Calculated properties

With ωB97M-V//ωB97X-D3(BJ), we obtain for the reaction MoF3(NH2)(g) + e⁻ → MoF2(NH2)⁺(g) + F⁻(g) + e⁻ (remark: not checked against measurements) a thermochemical onset at 0 K of 9.66 eV.
Calculations on one triplet O2 molecule in Si32C16O48H32 model of organosilicate glass (SiCOH) in which one bridge in four is CH2 (at rest in the deepest energy well of a single cell, centered 2.62 Å from the closest atom of the undisturbed matrix, with a closest contact of 2.57 Å between O and H) with r2SCAN+rVV10 (remark: the glass is a bond-switching model; the search can miss sites where the gas takes an electron or reacts) yield a net charge of the molecule from Bader analysis of -0.02 e, a retained fraction of the free molecule's spin moment, m/m_free of 0.99, a bond length of the molecule of 1.224 Å, a maximum displacement d_max of any glass atom of 0.13 Å and a distortion energy of the glass matrix of 0.00 eV.
With ωB97M-V//r2SCAN+rVV10, we obtain for (cyclopentadienyl)tris(dimethylamido)hafnium adsorbed on a full inhibitor layer of butanoic acid (bound by nPrCOOH + OH* → C4H7O2* + H2O; 5.0 per nm²), less one molecule per cell, on a-HfO2 (6.7 OH/nm²) (lateral cell area: 1.19 nm²) (remark: not checked against measurements; one patch of a glass that a learned potential made) a molecular adsorption energy, E(surface + molecule) − E(surface) − E(molecule) of -1.16 eV.
With HISS, we obtain for a Li_{Zn} center in zinc monoxide (total magnetic moment 1 μB for q = 0 and 0 μB for q = -1) (remark: this level is far from its measurements) a mass-weighted atomic displacement between the relaxed 0 and -1 charge states of 3.29 amu^½ Å and a largest shift in atomic position between the relaxed 0 and -1 charge states of 0.38 Å.
With optB88-vdW//r2SCAN+rVV10, we obtain for the reaction HfCp(NMe2)3 → C11H22HfN3* + H* (by C-H scission; HfCp(NMe2)3 = (cyclopentadienyl)tris(dimethylamido)hafnium) at a full inhibitor layer of 1,3-dimethylimidazol-2-ylidene (bound by IMe → C5H7N2* + ½ H2; 3.4 per nm²) on clean W(110) (lateral cell area: 1.48 nm²) (remark: not checked against measurements; a product has no bond to the surface, and might desorb) an E(adsorbed products) − E(separated reactants) of -0.06 eV.
With DFT-HSE06, we obtain for a Mn_{Mo} center in 2H-moly disulfide (P63/mmc, #194) (remark: less sure for a partly filled d or f shell; this method missed its lab check) an ε(+/0) − E_v of 0.13 eV, an E_c − ε(+/0) of 1.32 eV, an ε(0/−) − E_v of 0.68 eV and an E_c − ε(0/−) of 0.77 eV.
Calculations on the (H_{i}–F_{O}) defect complex in theta-aluminum(III) oxide (most favourable atomic arrangement for each defect charge) with DD-r2SCAN (remark: not checked against measurements) yield an algebraically smallest eigenvalue of P_ij, the elastic dipole tensor, in the -2 charge state with E_F at the valence-band edge (positive if the crystal expands) of 6.3 eV, an intermediate principal component of the defect elastic dipole in charge state -2, Fermi energy at the valence-band maximum, positive for a defect that expands the host of 12.2 eV and an elastic dipole tensor, max. principal value (q = -2, E_F at VBM, > 0 for expansion) of 24.3 eV.
Calculations on an O atom (bonded to 3 In; to 3 In and 1 Zn without the defect; 2.56 Å from the defect) at an O vacancy (charge +2; the missing O was bonded to 3 In and 1 Zn; nearest metals In at 2.3 Å, In at 2.4 Å, In at 2.4 Å, Zn at 2.7 Å and Ga at 3.6 Å) in amorphous In-Ga-Zn oxide (In:Ga:Zn = 4:1:1) with DFT-r2SCAN (remark: not checked against measurements; a learned potential made the glass; includes a lasting rearrangement of the glass; without the cell's charged background, about 0.2 eV higher per unit of positive charge; with the core hole its sign may differ) yield an initial-state O 1s binding energy relative to the average for oxygen in the defect-free film of 0.04 eV and an initial-state ΔBE(O 1s) vs. the same atom without the defect of -0.19 eV.
With rev-vdW-DF2, we obtain for adsorbed SiICH3 on Si-terminated Mo5Si3(110) a net charge of the adsorbed species by Bader analysis of -0.15 e, a ΔWF on adsorption, 1.01 nm² per adsorbate of 0.12 eV and a highest unscaled harmonic adsorbate frequency ω_max of 3017 cm^-1.
Calculations on an ordered monolayer of the carboxylic acid C13H26O2 (R-COOH → RCOO* + ½ H2, R = dodecyl) on clean Co(0001) with r2SCAN+rVV10 on rev-vdW-DF2 geometries (remark: this kind of calculation missed its lab check) yield a coverage Γ of lowest E per molecule (tested at 3.81, 4.76 and 5.44) of 5.44 molecules/nm².
With harmonic transition-state theory on RPBE//rev-vdW-DF2, we obtain for the decomposition of surface-bound CHCHC to surface-bound CCHC and H on Rh(111) with 4.0 coadsorbed I atoms per nm² (simulation cell of 1.01 nm² in the surface plane) a log10 of the forward rate coefficient in s⁻¹ at 200 °C of 5.0, a log10 of the forward rate coefficient in s⁻¹ at 300 °C of 6.5, a log10 of the forward rate coefficient in s⁻¹ at 400 °C of 7.5 and a log10(k_rev/s⁻¹) at 300 °C, per site at unit coverages of 8.8.
With HSE06+rVV10 on r2SCAN+rVV10 geometries, we obtain for one Mn atom on suspended single-layer h-BN with a 21.8° tilt GB made of 5-7 rings, N-N bonded (remark: not checked against measurements; a trap on the path costs more to leave; from below, a trap on the path costs more to leave) a top-to-bottom penetration barrier (E_b) from the as-landed adsorbed state of 1.54 eV and a through-sheet diffusion barrier from below, starting at the landing site of 1.49 eV.
Calculations on O at the Σ13 (31-40)[0001] symmetric tilt grain boundary in hcp Ru (one solute atom per 0.83 nm²) with DFT-r2SCAN (remark: not checked against measurements; the host has moments that may be an artifact) yield a surface segregation energy from an interstitial site in bulk Ru, solute at its most stable site on either fracture surface (negative if bound) of -4.09 eV.
With HSE06 on r2SCAN geometries, we obtain for an O atom (neighbours Ga at 1.88 Å (which has 3 O), Zn at 2.00 Å (4 O), Zn at 2.07 Å (5 O), Zn at 2.16 Å (4 O); 3.02 Å from the defect) at an O vacancy (charge +1; the missing O was bonded to 2 Ga and 1 Zn; nearest metals Ga at 1.7 Å, Ga at 1.8 Å, Zn at 2.6 Å, Zn at 3.2 Å and Ga at 3.3 Å) in In-Ga-Zn oxide (amorphous, 1:3:6 metal atomic ratio) (remark: a learned potential made the glass; this form is never the stable one in HSE06) a local s spin magnetization inside the PAW sphere of 0.003 electrons and a p-orbital spin population in the atom's PAW sphere of 0.055 electrons.
Calculations on the Mg–Cs pair (neutral atoms, isolated) (in the lowest electronic state located) with scalar-relativistic r2SCAN yield a highest occupied orbital eigenvalue ε_H at 1.1 Å of -2.86 eV, a highest occupied orbital eigenvalue ε_H at 1.2 Å of -2.74 eV, a highest occupied orbital eigenvalue ε_H at 1.3 Å of -2.65 eV, a highest occupied orbital eigenvalue ε_H at 1.4 Å of -2.60 eV, a highest occupied orbital eigenvalue ε_H at 1.5 Å of -2.60 eV and a highest occupied orbital eigenvalue ε_H at 1.6 Å of -2.61 eV.
With binary-encounter-Bethe (BEB) theory on Hartree-Fock orbitals with an ωB97M-V threshold, we obtain for gaseous SiMe2(OMe)2 (name: dimethoxydimethylsilane) (remark: not checked against measurements) a maximum total electron ionization cross section σ_max of 16.8 Å² and an electron energy at the ionization cross section maximum of 80 eV.